First-principles data

Formula	Symmetry	Method	Remark	ΔE_mix vs. P4mm ScZrCoZn and P4mm ScZrNiZn [meV atom⁻¹]
CoNiSc2Zn2Zr2	I4mm	optB86b-vdW	doubtful: it includes the strain energy of another functional's geometry	-5.570